Computed values

Task: estimate the RPBE//r2SCAN+rVV10 result for the reaction O-VCl3* + H2O → O-VCl2(OH)* + HCl (co-reactant's ligand exchange; following O-H* + VCl4 → O-VCl3* + HCl; the grafted V is bonded to one O and one OH of the surface) on α-cristobalite SiO₂(101) surface with a single-silanol density of 4.9 nm⁻² (periodic surface cell, 1.63 nm²) (remark: not checked against measurements).
Answer: adsorption energy before reaction, E(adsorbed) − E(separated) -0.65 eV, net reaction energy including product desorption, from separated reactants to separated products -0.15 eV, overall reaction energy at the best site found, separated reactants to separated products -0.26 eV, reaction energy ΔE, separated reactants → adsorbed products (before desorption) -0.27 eV and product desorption energy 0.12 eV